Simulation summary

An N atom (in C6H16NSi; bonded to 2 C and Si, and to Al of the surface) of reacted SiH3(NiPr2) (split into C6H16NSi (on Al and O) and H (on Al)) on bare α-Al2O3(0001) (coverage 0.73 per nm²) was studied in PBEsol ΔSCF on r2SCAN+rVV10 geometries (remark: its lab check passed, but had no case like this; other products may be lower), where its core-level N 1s binding energy (from the vacuum level of the adsorbate-free surface, calibrated to one measured line) equals 404.68 eV.

Within r2SCAN meta-GGA, an In atom (bonded to 5 O; 3.82 Å from the defect) at an O vacancy (charge +2; the missing O was bonded to 1 In and 2 Zn; nearest metals Zn at 2.2 Å, In at 2.6 Å, Zn at 2.9 Å, Zn at 3.2 Å and In at 3.2 Å) in non-crystalline In–Ga–Zn oxide with [In]:[Ga]:[Zn] = 3:1:2 (remark: such values missed their lab check, which had only other elements; a learned potential made the glass) is found to have a quadrupole coupling C_Q of ¹¹⁵In of -172 MHz and a field-gradient asymmetry η of 0.49.